Computed values

PBEsol predicts that strontium rhodium silicide (SrRhSi) (P4/nmm) (cell parameters taken from SrCoSi) has a lowest optical phonon at the zone centre (negative if imaginary) of 98.84 cm⁻¹. LAK gives tin selenide (SnSe) (P3m1) (remark: doubtful: it includes the strain energy of another functional's geometry) a formation energy of -0.34 eV/atom. Experiment gives SnSe (SOL-B) a formation enthalpy of -22.6 kcal/mol, or -0.49 eV/atom (298 K). r2SCAN predicts that intermetallic TiAgAl2 (P4mm) has a bulk modulus of 109 GPa. HSE06 gives intermetallic V5Mg (Cmmm) (cell parameters taken from V5Al) a theoretical band gap of 0.00 eV.